{"formula": "Si0.5Ge0.5(100)-(2×1), with one Cl on each dimer atom", "case": "etch step (*Si)SiCl3 + HCl(g) → *SiH + SiCl4(g) (HCl breaking the last Si-Si back bond; once the site has reacted with 2 HCl), 1.22 nm² cell", "xc": "r2SCAN+rVV10", "remark": "includes the strain of a crowded layer; one random arrangement of the alloy", "d(Si–H) of the new bond in the product [Å]": 1.48}
{"formula": "Si(110), with one H on each top Si atom", "case": "etch step (*Si)SiF3 + HF(g) + NH3(g) → *SiH + NH3(g) + SiF4(g) (HF breaking the last Si-Si back bond, with NH3 as the proton's relay; once the site has reacted with 2 HF), 1.25 nm² cell", "xc": "r2SCAN+rVV10", "remark": "may include the relief of strain in an etched pit", "newly formed Si–H bond distance in the product state [Å]": 1.49}